compound & space group & system & theory & work function [eV] \\
\hline
TbYB4(11-23) & P6/mmm & - & r2SCAN+rVV10 & 3.0 \\
LiTb$_{4}$Ni & Cmc2$_{1}$, orthorhombic & (0 1 0) face & r2SCAN & 3.2 \\
tetragonal Fe3B & I-4 & (100) surface & r2SCAN & 4.3 \\
PtTe$_{4}$ & P2/m, monoclinic & (0 0 1) face & r2SCAN+rVV10 & 4.7 \\
Ti2AuN(010) & Cmcm & - & r2SCAN & 4.8 \\
Pt$_{3}$AgSn$_{4}$ & P$\bar{3}$m1, trigonal & (0001) face & r2SCAN & 3.7 \\
RbWO$_{3}$ & Pm$\bar{3}$m, cubic & (2 1 1) face & PBEsol & 2.8 \\
Sc9Sn2N8 & P-3m1 & (0001) surface & r2SCAN & 4.9 \\
Ba2Au2Ge & Immm & (121) surface & r2SCAN & 1.9 \\
RaPt$_{2}$ & P6/mmm, hexagonal & (11$\bar{2}$2) face & r2SCAN+rVV10 & 3.6 \\
Lu$_{3}$Ag$_{2}$Zn$_{2}$ & I4/mmm, tetragonal & (1 1 2) face & r2SCAN & 3.5 \\
LaTi3VN5 & Pmmn & (001) surface & PBEsol & 1.7 \\